First-principles data

r2SCAN+rVV10 predicts that Cmmm Nb5B6(010) on Pm-3m CsBr(110) (remark: this method failed a lab check: work of separation) has a work of separation of 0.51 J/m².

r2SCAN meta-GGA predicts that In in place of Si at the interface of TiN(001) on Si(001) (1.35×10¹⁴ per cm²) (remark: an idealized interface; this method failed its lab check) has an energy relative to the main interface site (in place of Si, in the interior of Si) of 1.70 eV, an energy relative to the main interface site (in place of Si, in the seventh atomic layer of Si) of 1.64 eV, an energy relative to the main interface site (in place of Si, in the third atomic layer of Si) of 0.95 eV, an energy relative to the main interface site (in place of Si, in the second atomic layer of Si) of 0.74 eV and an energy relative to the main interface site (in place of Si, in the first atomic layer of Si) of 0.00 eV.

r2SCAN meta-GGA predicts that a ScGa/ZnTe(001) Schottky contact has an interface energy of -0.62 J/m².

r2SCAN+rVV10 gives Mo(110)/MoN(0001) a work of separation of 4.98 J/m², a work of adhesion (at most twice the metal's surface energy) of 4.98 J/m², a contact angle of 61 degrees and a spacing of 0.98 Å.

r2SCAN+rVV10 with HSE06 band edges gives Pna21 ZnGeN2(010) on Pnma BaCO3(101) a valence offset (film less substrate) of 1.63 eV and a conduction offset (film less substrate) of -1.37 eV.

r2SCAN+rVV10 with dielectric-dependent hybrid r2SCAN band edges gives AlP(110) on InGaP₂(112) [zincblende (110)] (remark: not checked against measurements) a valence offset (film less substrate) of -0.89 eV and a conduction offset (film less substrate) of -0.24 eV.

r2SCAN meta-GGA predicts that a NbB/c-BN(001) Schottky contact has an interface energy of 4.47 J/m².

HSE06+SOC gives the InAsP (P fraction 0.6875)–Zn₀.₈₁₂₅Mg₀.₁₈₇₅Se₀.₄₃₇₅Te₀.₅₆₂₅ heterointerface, coherently strained to (110)-oriented InP a hole barrier from the first layer into the second of 0.198 eV, a calculated first layer's gap of 1.043 eV and a calculated second layer's gap of 1.972 eV.

r2SCAN+rVV10 predicts that bilayer Na2Hf(OH)6 has a work of separation of 0.449 J/m², a shear stiffness of 53.5 GPa/nm and a gap between the layers' outermost nuclei of 0.483 Å.

HSE06+SOC predicts that ZnS0.0625Se0.9375/Zn0.4375Cd0.5625S on GaAs(001) has an electron barrier from the first layer into the second of -0.457 eV, a hole barrier from the first layer into the second of 0.627 eV, a calculated first layer's gap of 2.340 eV and a calculated second layer's gap of 2.510 eV.

r2SCAN+rVV10 predicts that SrF₂(111) deposited on WC(10-10) (remark: an idealized interface; this method failed its lab check) has an inverse interface capacitance with frozen ions of 2.5 m²/F and an added equivalent oxide thickness with frozen ions of 0.9 Å.

a dielectric-dependent hybrid+SOC gives the KNb₀.₂₅Sb₀.₇₅O₃–Na₀.₅Ag₀.₅NbO₃ heterointerface, coherently strained to (001)-oriented KNb₀.₂₅Sb₀.₇₅O₃ (remark: this method failed a lab check: barrier for electrons) an electron barrier from the first layer into the second of 0.366 eV.

HSE06+SOC gives the In₀.₂₅Ga₀.₇₅As₀.₁₈₇₅P₀.₈₁₂₅–GaAsP (P fraction 0.25) heterointerface, coherently strained to (001)-oriented GaAs₀.₇₅P₀.₂₅ an electron barrier from the first layer into the second of -0.063 eV, a hole barrier from the first layer into the second of -0.252 eV, a calculated first layer's gap of 1.952 eV and a calculated second layer's gap of 1.636 eV.

HSE06+SOC predicts that the InAlP (In fraction 0.875)–InGaP (In fraction 0.75) heterointerface, coherently strained to (110)-oriented InP has an electron barrier from the first layer into the second of -0.170 eV, a hole barrier from the first layer into the second of -0.105 eV, a calculated first layer's gap of 1.537 eV and a calculated second layer's gap of 1.262 eV.

r2SCAN+rVV10 gives Bi(0001)/Y₂Si₂O₇(110) (remark: this method failed a lab check: a work of adhesion's change between two substrates) a work of separation of 0.33 J/m², a work of adhesion (at most twice the metal's surface energy) of 0.33 J/m² and a contact angle of 86 degrees.

r2SCAN+rVV10 predicts that InTe(100) deposited on Zr₂N₂S(0001) has a shortest distance across of 2.29 Å and an interface dipole of -0.09 eV.

r2SCAN+rVV10 gives Pt(111) deposited on In(110) a work of separation of 3.16 J/m², a shortest distance across of 2.63 Å and a contact potential of 1.72 eV.

dielectric-dependent PBE0 gives a-Ta₀.₆Ti₀.₄O₂.₃ on top of InGaAs₂ (remark: a learned potential made the glass; this method failed its lab check) a calculated insulator gap of 5.302 eV.

r2SCAN+rVV10 with HSE06 band edges predicts that a Pt(111) contact to 1L-GeSe (remark: the sheet didn't stay whole; this method failed a lab check: a barrier's change between two contacts, against spectra) has an electron barrier of 1.156 eV and a hole barrier of 0.714 eV.

r2SCAN meta-GGA gives crystalline Ta₃W on an a-ZrO₂ substrate (remark: a learned potential made the glass) a work function of the parted electrode of 3.810 eV and a unrelaxed work of separation of 3.443 J/m².

r2SCAN+rVV10 gives Al(001)/CaF₂(111) a spacing of 2.10 Å.

r2SCAN with hybrid band edges gives a-Sc₂O₃ on top of InGaSb₂ (remark: a learned potential made the glass; this method failed its lab check) an electron barrier of 2.863 eV and a hole barrier of 2.794 eV.

r2SCAN+rVV10 gives P2/c GdTaO4(001) on R-3m Sb2Te3(0001) a work of separation of 0.35 J/m², a shortest distance across of 3.12 Å and an interface dipole of 0.33 eV.

r2SCAN+rVV10 predicts that P63mc ZnS(10-10) [4H polytype] on P63/mmc LaSeF(0001) has a work of separation of 0.47 J/m², a shortest distance across of 1.99 Å and an interface dipole of 0.64 eV.

r2SCAN with HSE06 band edges gives NbSi2 on AlN(0001) (remark: this method failed its lab check) an electron barrier of 2.66 eV and a hole barrier of 2.95 eV.

r2SCAN with HSE06 band edges predicts that a Mo₂N/Si(110) Schottky contact (remark: this method failed its lab check) has an electron barrier of 0.60 eV and a hole barrier of 0.52 eV.

r2SCAN with HSE06 band edges gives a TiZn₂/AlN(0001) Schottky contact (remark: this method failed its lab check) an electron barrier of 2.63 eV and a hole barrier of 2.98 eV.

r2SCAN+rVV10 with HSE06 band edges predicts that BP(110) on ZrCoBi(110) has a valence offset (film less substrate) of 0.44 eV and a conduction offset (film less substrate) of 1.09 eV.

a dielectric-dependent hybrid+SOC predicts that the La₀.₅Bi₀.₅InO₃–Y₀.₅Bi₀.₅Sc₀.₅In₀.₅O₃ heterointerface, coherently strained to (001)-oriented La₀.₅Bi₀.₅InO₃ (remark: this method failed a lab check: barrier for electrons) has an electron barrier from the first layer into the second of 0.213 eV.

r2SCAN+rVV10 predicts that LiC(101) deposited on Sc₂Si₂O₇(110) has a work of separation of 0.79 J/m², a shortest distance across of 1.83 Å and an interface dipole of -1.10 eV.

r2SCAN with HSE06 band edges predicts that Mg5Ga2 on β-Ga2O3(010) (remark: this method failed its lab check) has an electron barrier of 0.07 eV and a hole barrier of 4.11 eV.

r2SCAN+rVV10 predicts that InSb(110) deposited on Mg₂GeO₄(110) has a work of separation of 0.98 J/m², a shortest distance across of 2.10 Å and an interface dipole of 0.29 eV.